Simulation summary

r2SCAN predicts that the (20-1) surface of In4SnO8 in C2/m has a surface energy γ of 0.83 J/m2.

r²SCAN+rVV10 predicts that a (110)-oriented surface of HfO₂ in #29 has a surface energy γ of 2.03 J/m2.

r²SCAN+rVV10 gives a (201̄)-oriented surface of ordered CuGaTe₁.₅Se₀.₅ in #5 a surface energy γ of 0.57 J/m2.

r²SCAN+rVV10 predicts that the (211) surface of ScAsS in Pnma has a surface energy γ of 0.84 J/m2.

r²SCAN+U predicts that the (0001) surface of Y3MoO6 in R-3 (remark: may be polar) has a surface energy γ of 1.45 J/m2.

r²SCAN+rVV10 predicts that a (213)-oriented surface of AgCuHgGeTe₄ in #82 has a surface energy γ of 0.46 J/m2.

r2SCAN predicts that a (202̄1)-oriented surface of La₄MnOS₆ in #186 has a surface energy γ of 0.74 J/m2.

r2SCAN predicts that a (061)-oriented surface of Fe₅B₂ in #65 has a surface energy γ of 2.67 J/m2.

r²SCAN+rVV10 predicts that a (0001)-oriented surface of GaS in #166 has a surface energy γ of 0.13 J/m2.

r²SCAN+rVV10 gives the (001) surface of TiTe3 in P21/m a surface energy γ of 0.21 J/m2.

r2SCAN predicts that a (301)-oriented surface of AuSi in #62 has a surface energy γ of 0.77 J/m2.

r2SCAN gives a (001)-oriented surface of Ti₃MnB₄ in #47 a surface energy γ of 2.13 J/m2.

r2SCAN predicts that a (101̄4)-oriented surface of KScTe₂ in #166 has a surface energy γ of 0.26 J/m2.

r²SCAN+rVV10 predicts that a (111)-oriented surface of Tm₂Hg in #62 has a surface energy γ of 1.55 J/m2.

r2SCAN gives a (102̄)-oriented surface of Ca₂BiF in #14 a surface energy γ of 0.45 J/m2.

r2SCAN predicts that a (103)-oriented surface of AgBTe₂ in #122 has a surface energy γ of 0.33 J/m2.

r2SCAN gives a (001)-oriented surface of CaIr₂Ge₂ in #139 a surface energy γ of 1.03 J/m2.

r2SCAN gives the (331) surface of CaGdPt4 in F-43m a surface energy γ of 1.51 J/m2.

r2SCAN gives a (010)-oriented surface of Hf₃SiC in #63 a surface energy γ of 2.25 J/m2.

r2SCAN predicts that a (110)-oriented surface of PdAu₇ in #225 has a surface energy γ of 1.14 J/m2.

r2SCAN predicts that the (201) surface of Pd5In3 in Pbam has a surface energy γ of 1.11 J/m2.

r2SCAN predicts that a (001)-oriented surface of Rh₅Pt₂ in #139 has a surface energy γ of 1.84 J/m2.

r²SCAN+rVV10 predicts that a (201̄)-oriented surface of PtAu₂Sn₄ in #12 has a surface energy γ of 0.84 J/m2.

r²SCAN+rVV10 predicts that a (101)-oriented surface of ZnTiNb₂O₈ in #3 has a surface energy γ of 1.52 J/m2.